Computed values

formula & system & functional & remark & activation energy for molecular desorption from the Arrhenius equation at 250 °C [eV] & log10 of the rate coefficient for molecular desorption in s⁻¹ at 150 °C & log10 of the rate coefficient for molecular desorption in s⁻¹ at 250 °C & log10 of the rate coefficient for molecular desorption in s⁻¹ at 350 °C & log10 of the rate coefficient for molecular desorption in s⁻¹ at 450 °C \\
\hline
methylated a-SiO$_{2}$ representing SiOCH, with surface densities of 2.8 nm⁻² for Si-CH$_{3}$ and 1.4 nm⁻² for OH & phenylphosphonic acid adsorbed, 1.45 nm² periodic slab model & transition-state theory on rev-vdW-DF2//r²SCAN+rVV10 & not checked against measurements; one patch of a glass that a learned potential made; the slab may have a lower form & 1.23 & 4.6 & 7.4 & 9.3 & 10.6 \\